{"compound": "CoPdAs", "space_group": "F-43m, no. 216", "method": "hybrid DFT (HSE06)", "remark": "doubtful: a missing or small moment may come from starting with too little spin, or none", "bulk modulus [GPa]": 174}
{"compound": "NaBiTi2O6", "space_group": "Pmm2", "method": "DFT (PBEsol)", "remark": "doubtful: it relaxed to a cell whose proportions differ from the given one's by over 8%", "bulk modulus [GPa]": 85}
{"compound": "Ga2ZnGeO6", "space_group": "R3, no. 146", "method": "SevenNet-0 (machine-learned potential)", "bulk modulus [GPa]": 184}
{"compound": "TaBSe", "space_group": "R-3m, no. 166", "method": "rVV10", "bulk modulus [GPa]": 77}